Within HSE, bismuth replacing platinum (Bi(Pt)) in platinum diselenide in No. 166 (sublattice concentration 1/8) (remark: doubtful: it includes the strain energy of another functional's geometry) is found to have a substitution energy of 1.71 eV.
Silver replacing platinum (Ag(Pt)) in Mg4Pt2PdAu in No. 166 (sublattice concentration 1/8) was studied in SevenNet-l3i5 (machine-learned potential), where its substitution energy equals 1.23 eV.
Within r²SCAN+SOC, lithium replacing gallium (Li(Ga)) in ordered Mg7In0.5Ga0.5 in No. 123 (sublattice concentration 1/4) (remark: doubtful: it includes the strain energy of another functional's geometry) is found to have a substitution energy of 0.38 eV.
Within GGA-PBEsol, bismuth replacing tellurium (Bi(Te)) (next to 3 Cd and 1 Mg) in Mg2Cd2STe3 in No. 1 (sublattice concentration 1/12) is found to have a substitution energy of 2.09 eV.
Within HSE, aluminum replacing tin (Al(Sn)) (site 1 of 3) in Ba2CuZn3Sn4 in No. 21 (sublattice concentration 1/12) (remark: doubtful) is found to have a substitution energy of 0.37 eV.
Molybdenum replacing tantalum (Mo(Ta)) in TaNb5C3 in No. 146 (sublattice concentration 1/4) was studied in HSE, where its substitution energy equals 1.02 eV.
Gadolinium replacing yttrium (Gd(Y)) in YCu2Zn3 in No. 191 (sublattice concentration 1/6) was studied in r²SCAN, where its substitution energy equals 0.19 eV.
Cadmium replacing magnesium (Cd(Mg)) in Mg2Pd5Al in No. 55 (sublattice concentration 1/8) was studied in PET-OMAD-S (machine-learned potential), where its substitution energy equals 0.89 eV.